Computed values

The etch step (*O)2Si(OH)2 + HCOOH(g) → (*O)Si(OCHO)(OH)2 + *OH (HCOOH breaking the Si-O back bond) on (0001) face of alpha-quartz SiO2 bearing 9.7 geminal silanols per square nanometer (in-plane cell area of 1.44 nm²) was studied in HSE06-D3(BJ)//r2SCAN+rVV10, where its theoretical band gap of the thin slab before the reaction step, including surface states equals 7.64 eV, its slab HOMO energy vs. vacuum before the reaction step equals -9.30 eV, its vacuum-aligned LUMO level of the starting slab equals -1.66 eV, its theoretical gap between the highest occupied and lowest unoccupied levels of the thin slab at the TS, including surface states equals 6.98 eV and its theoretical post-reaction thin-slab bandgap (products adsorbed, surface states included) equals 7.35 eV.